Computed values

Within PET-MAD-S 1.6 (machine-learned potential), a neutral Mo_Nb center in orthorhombic niobium molybdenum silicide (Nb2Mo3Si10) (Fmmm) (45-atom simulation cell, with respect to the elemental phases) is found to have a formation energy of -0.1 eV. a hexagonal CaZnOS(11-20) slab (P63mc) (5.6 Å thick film) was studied in r2SCAN+D3(BJ)-ATM, where its ionization potential equals 5.3 eV. orthorhombic Yb2Ni4AsP3 (Amm2) was studied in MACE-MPA-0 (machine-learned potential), where its bulk modulus equals 117 GPa. Within TASK, a nanosheet of WReSeS3 is found to have a density of states within about 0.4 eV of the Fermi level of 0.384 states/eV per atom.